Simulation summary

crystal  symmetry  method  shortest center-to-vertex distance in the S coordination polyhedron [angstrom]  longest S bond length in the first coordination shell [angstrom]
W2Mo2S7Se  Pm  r2SCAN+D3(BJ)  2.395  2.414